1. clean Co(0001), inhibitor layer of acetylacetone (enol) (bound by Hacac → C5H7O2* + ½ H2), 1.47 nm² supercell, coverage of 0.7 molecules/nm²: r2SCAN+rVV10 mean d(C-Co) of the bonds to the surface 2.17 angstrom, mean d(O-Co) of the bonds to the surface 2.03 angstrom, average Bader partial charge of the largest surface-bound fragment of a molecule -1.12 e, change in the cell's dipole moment from the uninhibited surface (positive if its positive end points outward) 0.67 e Å
2. PH3 on bare h-La2O3(0001), molecularly adsorbed at 0.83 per nm²: ωB97M-V//r2SCAN+rVV10 (remark: not checked against measurements) electronic adsorption energy ΔE_ads, exothermic negative -0.40 eV
3. clean W(110), reaction OctSH → C8H17S* + H* (OctSH = 1-octanethiol), 10 Pa gas pressure, 1.48 nm² cell: transition-state theory on r2SCAN+rVV10 (remark: this method missed its lab check on sticking probabilities; crowded by its periodic images; with estimated vibrations) log10 of the net rate per site in s⁻¹ at 150 °C, for this reaction in the absence of competing ones 4.3, log10 of the net rate per site in s⁻¹ at 250 °C, for this reaction in the absence of competing ones 4.3, log10 of the net rate per site in s⁻¹ at 350 °C, for this reaction in the absence of competing ones 4.2, log10 of the net rate per site in s⁻¹ at 450 °C, for this reaction in the absence of competing ones 4.2
4. Ta3B2 (P4/mbm, no. 127): r2SCAN+SOC (remark: not checked against measurements) ρ₀λ product along a (constant mean free path approximation) 18.8 ×10⁻¹⁶ Ω m², ρ₀λ product along c (constant mean free path approximation) 11.5 ×10⁻¹⁶ Ω m², directionally averaged resistivity–mean free path product, constant-λ approximation 15.5 ×10⁻¹⁶ Ω m²
5. aqueous equilibrium [TiCl(OH)(H2O)4]²⁺ + Cl⁻ + H⁺ ⇌ [TiCl2(H2O)4]²⁺ + H2O: r2SCAN-D4/SMD//B3LYP-D4 with no outer waters and a literature proton hydration energy (remark: not checked against measurements, and ωB97M-V/SMD's mean absolute error on binding constants is 8.1 log units) logarithmic equilibrium constant log K at 25 °C -3.5
6. gas-phase reaction Rh(iPr-amd)(cod) → Rh(cod) + iPr-amd, cod: 1,5-cyclooctadiene, iPr-amd: N,N'-diisopropylacetamidinato: a collision-limit estimate on ωB97M(2)//PBE0-D3(BJ) (remark: not checked against measurements) upper limit of log10 k∞ (k∞ in s⁻¹) at 200 °C -23.9, upper limit of log10 k∞ (k∞ in s⁻¹) at 300 °C -15.9, upper limit of log10 k∞ (k∞ in s⁻¹) at 400 °C -10.3
7. amorphous In-Ga-Zn oxide (In:Ga:Zn = 1:3:2), O atom (bonded to 1 In and 2 Ga; 3.11 Å from the defect) at an O vacancy (charge 0; the missing O was bonded to 2 In and 1 Ga; nearest metals Ga at 1.6 Å, In at 1.7 Å, In at 2.2 Å, Zn at 2.7 Å and Ga at 2.7 Å): DFT (r2SCAN) (remark: not checked against measurements; a learned potential made the glass; with the core hole its sign may differ) initial-state contribution to the O 1s binding energy shift from the average over O atoms in the defect-free film 0.23 eV, initial-state chemical shift of the O 1s XPS binding energy from the same atom's defect-free value 0.08 eV
8. Cl2 adsorbed on bare Al(111), coverage 0.91 per nm², reacted: split into 2 × Cl (on Al), 1 Cl-Cl bond opened: vdW-DF2 (remark: the same calculation in r2SCAN+rVV10 missed its lab check) reactive adsorption energy from the gas (negative if exothermic) -4.66 eV
9. amorphous indium gallium zinc oxide with an atomic ratio of In:Ga:Zn = 1:1:2, Zn atom (bonded to 4 O; 3.23 Å from the defect) at an O vacancy holding one H (charge +1; as H on metal; the missing O was bonded to 1 In, 1 Ga and 1 Zn; nearest metals Ga at 1.6 Å, In at 2.1 Å, Zn at 2.4 Å, Zn at 3.2 Å and Zn at 3.3 Å): LAK on r2SCAN geometries (remark: such values missed their lab check; a learned potential made the glass; the sign means little, as η is near 1) C_Q(⁶⁷Zn) 33.5 MHz
10. wurtzite Al0.67Sc0.33N with 8.33% B on the cation sublattice, (0001) film, biaxial strain ε = +3%, one Al28Sc16B4N48 quasirandom cell, no domain walls: DFT-LDA (remark: not checked against measurements; functionals disagree widely) e33 4.27 C/m²
11. 3C-SiC (F-43m), Zn on C's site, charge +4, Zn relaxed off the site, like an interstitial beside a vacancy, no free-carrier scattering, 1e20 defects/cm³: HSE06 (partly with r2SCAN force constants) + T-matrix and Boltzmann transport (remark: the same calculation in r2SCAN missed its lab check on dopants that give free carriers; the defect's scattering is probably a little low; may not be converged in the phonon mesh; from a small supercell, whose images affect the defect strongly) lattice thermal conductivity κL at 300 K for a boundary mean free path of 20 nm 27.0 W/mK, lattice thermal conductivity κL at 300 K for a boundary mean free path of 100 nm 51.5 W/mK, lattice thermal conductivity κL at 300 K for a boundary mean free path of 1000 nm 75.2 W/mK
12. Be12W (I4/mmm, no. 139), cell and coordinates from the r²SCAN meta-GGA: DFT (r2SCAN) ρ₀λ product along a (constant mean free path approximation) 28.7 ×10⁻¹⁶ Ω m², ρ₀λ product along c (constant mean free path approximation) 16.8 ×10⁻¹⁶ Ω m², resistivity × mean free path (constant MFP, based on direction-averaged conductivity) 23.3 ×10⁻¹⁶ Ω m²
13. ZrO2(-111) (monoclinic, clean surface), surface Zr atom (bonded to 6 O, and to N of the adsorbate; 1.0 Å below the adsorbate-free surface's top heavy atom) beside intact adsorbed SiMe2(NMe2)2, adsorbed at an areal density of 0.75/nm²: r2SCAN ΔSCF on r2SCAN+rVV10 geometries (remark: its lab check passed, but had no case like this; its calibration, in a metal, may not carry over; less sure for a transition metal in a compound) zirconium 3d5/2 ionisation energy referred to the adsorbate-free surface's vacuum level after calibration against a single measured line 186.89 eV
14. dehydrated amorphous SiO2 with 1.4 free OH groups per nm² and strained, exposed Si atoms, reaction BCl3 → BCl2* + Cl*, cell footprint 1.45 nm²: r2SCAN+rVV10 (remark: one patch of a glass that a learned potential made; the slab has a lower form) r(Cl–Si) for the bond formed, product structure 2.04 angstrom, r(B–O) for the bond formed, product structure 1.34 angstrom
15. cubic Sc2O3 (Ia-3, no. 206), silicon replacing scandium, substitutional on Wyckoff letter d (multiplicity 24), surrounded by 6 oxygen atoms averaging 2.12 Å away: hybrid DFT (HSE06) (remark: the host's gap may be too narrow; this method missed its lab check) transition level ε(+/-) measured from the VBM 5.04 eV, transition level ε(+/-) measured down from the CBM 0.67 eV
16. HN(CH3)2 on Mo(321): rev-vdW-DF2 (remark: this method missed its lab check) adsorbate binding energy (negative = attractive) -1.43 eV, formation energy relative to CH4(g), NH3(g) and H2(g) 0.46 eV
17. H_i in a-In-Ga-Zn-O (In:Ga:Zn = 3:2:1): DFT (r2SCAN) (remark: a learned potential made the glass; not checked against measurements; the RPA puts such levels lower in energy; some of its traps are shallow in r2SCAN, and may ionise in a larger cell) site-to-site standard deviation of the +1/-1 thermodynamic transition level 0.21 eV, spread (1σ) of the +1/-1 defect transition level over sites, once any downhill hop has occurred in each charge state 0.19 eV
18. Ca single atom on defective free-standing 1H-WSe2 monolayer with one missing W atom: rev-vdW-DF2 on r2SCAN+rVV10 geometries (remark: not checked against measurements; a trap on the path costs more to leave; from below, a trap on the path costs more to leave; assumes that the spin changes freely; leaving the opening costs more) through-layer migration barrier for an atom landing on the upper face, relative to its landing site 0.57 eV, activation energy for passing through the sheet from below, starting from the landing site 0.57 eV
19. electron-impact fragmentation of CBrI3 gas into the cation CBrI2⁺ and the atomic anion I⁻: PBE0-D3(BJ)//ωB97X-D3(BJ) (remark: not checked against measurements) Eth (thermochemical, 0 K) 6.14 eV
20. OsY3 (Pnma, no. 62), crystal structure from r2SCAN, cell edges c, a, b in order of increasing length: r2SCAN + Boltzmann transport with a constant mean free path (remark: this method missed its lab check; the bands' parts of the mean Hall coefficient nearly cancel, so unequal scattering could change even its sign) 1/(e·abs(mean RH)) at 295 K 1.19 ×10²² cm⁻³, ratio of Hall mobility to mean free path (in nm) at 295 K 1.61 cm² V⁻¹ s⁻¹
21. gaseous AlH2(NEtMe), name: (ethylmethylamido)dihydridoaluminium: r2SCAN-D4//ωB97X-D3(BJ) (remark: not checked against measurements) adiabatic ionisation energy 7.77 eV
22. adsorbed Ti(C2H5)(CH3)Cl2 on the Al-terminated γ-TiAl(110) surface: RPBE//rev-vdW-DF2 (remark: the same calculation in rev-vdW-DF2 missed its lab check) formation energy (reference phases: Ti(s), CH4(g), HCl(g), H2(g)) -0.88 eV
23. low-density a-InGaZnO4 model with ρ = 5.53 g·cm⁻³, O atom (bonded to 3 In; 3.35 Å from the defect) at interstitial H (charge -1; as H on metal; nearest metals Zn at 1.6 Å, In at 2.0 Å, Zn at 3.2 Å, Zn at 3.3 Å and In at 3.7 Å): LAK on r2SCAN geometries (remark: such values missed their lab check; a learned potential made the glass; usually not the lowest form at this charge) oxygen-17 quadrupolar coupling C_Q 3.07 MHz
24. gas-phase dissociative electron attachment e⁻ + SiMe3(iBu) → SiMe3⁻ + iBu: ωB97M-V//ωB97X-D3(BJ) (remark: not checked against measurements) Eth (thermochemical, 0 K) 2.95 eV